Calculations on ordered Cs0.5Rb0.5MgCl3 (Fm-3m, no. 225) with PBEsol yield an average electronic part of the relative permittivity of 3.017, a n_avg (long-wavelength limit, mean over directions) of 1.737 and a ne − no of 0.000.

Calculations on NaAgF2 (P21/m, no. 11) (uniaxial ε_[100] = +2%, ε⊥ = 0) with PBEsol (remark: doubtful) yield an average electronic part of the relative permittivity of 3.313 and a n_avg (long-wavelength limit, mean over directions) of 1.820.

Calculations on RbNaMg2P2 (P4mm) with PBEsol (remark: doubtful) yield an average electronic part of the relative permittivity of 6.729 and a n_avg (long-wavelength limit, mean over directions) of 2.594.

Calculations on CaCd2Zn2S5 (R3m, no. 160) with PBEsol (remark: doubtful) yield an average electronic part of the relative permittivity of 5.771 and a n_avg (long-wavelength limit, mean over directions) of 2.402.

With PBEsol, we obtain for YAlCO (R-3m, no. 166) (remark: doubtful) an average electronic part of the relative permittivity of 8.680 and a n_avg (long-wavelength limit, mean over directions) of 2.946.

With r2SCAN, we obtain for Rb2P5N (Fmmm) (remark: doubtful) an average electronic part of the relative permittivity of 4.978 and a n_avg (long-wavelength limit, mean over directions) of 2.231.

Calculations on HfZrTiS6 (P3m1, no. 156) with r2SCAN+D3(BJ) (remark: doubtful) yield an average electronic part of the relative permittivity of 9.961 and a n_avg (long-wavelength limit, mean over directions) of 3.156.

With r2SCAN+D3(BJ), we obtain for ordered Cs0.5Li0.5GaS2 (I-4, no. 82) an average electronic part of the relative permittivity of 4.526, a n_avg (long-wavelength limit, mean over directions) of 2.127 and a ne − no of -0.051.

Calculations on ordered Rb0.5Na0.5MgAs (P4mm, no. 99) with PBEsol (remark: doubtful) yield an average electronic part of the relative permittivity of 7.694 and a n_avg (long-wavelength limit, mean over directions) of 2.774.

With PBEsol, we obtain for BiTaS4 (I41/a, no. 88) (remark: doubtful) an average electronic part of the relative permittivity of 15.04 and a n_avg (long-wavelength limit, mean over directions) of 3.878.

Calculations on ordered K0.5Na0.5ZnSb (P-3m1, no. 164) with PBEsol (remark: doubtful) yield an average electronic part of the relative permittivity of 14.90 and a n_avg (long-wavelength limit, mean over directions) of 3.860.

With LDA, we obtain for SrSnSeO6 (P312, no. 149) an average electronic part of the relative permittivity of 3.537, a n_avg (long-wavelength limit, mean over directions) of 1.881 and a ne − no of -0.174.